| Crystal | Symmetry | Case | Theory | Remark | Result |
|---|---|---|---|---|---|
| tetragonal Ti3VC2N2 | P4/mmm, No. 123 | point defect W_V, 1 out of 4 | SG4 | doubtful: it includes the strain energy of another functional's geometry | ΔE_sub 1.02 eV |
| tetragonal W4MoO12 | I4/mmm, No. 139 | neutral point defect v_W, 34-atom supercell | GGA-PBEsol | - | N(E) within ~0.4 eV of E_F 0.244 states/eV per atom; spin polarisation in the vicinity of the Fermi level -5.12 %; largest on-site spin moment 1.274 Bohr magnetons |
| HgZn2Te3 | Cc | (010) surface, 19.8 Å film | r²SCAN | - | computed min. direct gap 1.288 eV |
| monoclinic Cu3AuAg2Zn8 | Pm, No. 6 | - | r²SCAN | - | N(E) within ~0.4 eV of E_F 0.233 states/eV per atom |
| tetragonal ordered Hf0.5Ti0.5Ir2Zn | P4/mmm, No. 123 | neutral point defect v_Zn (site 1 of 2), 32-atom supercell | r²SCAN | - | N(E) within ~0.4 eV of E_F 0.237 states/eV per atom |
| RuPt2Al4 | R-3m | - | GGA-PBEsol | - | N(E) within ~0.2 eV of E_F 0.267 states/eV per atom; G_Hill 89.62 GPa; VRH-averaged elastic modulus E 230.1 GPa; elastic constant C11 307.0 GPa; elastic constant C12 118.4 GPa; elastic constant C13 111.3 GPa |
| delafossite CuAlO2 | R-3m | Cr substituting for Al, 1 in 16 | r²SCAN+rVV10 | - | computed largest energy gap near the Fermi level 2.196 eV; computed energy separation between the highest filled and lowest empty states 2.196 eV |
| trigonal LiNbO3 | - | point defect Ni_Li, 1 out of 8 | LDA | - | cell spin magnetic moment 1 Bohr magnetons; largest on-site spin moment 1.109 Bohr magnetons |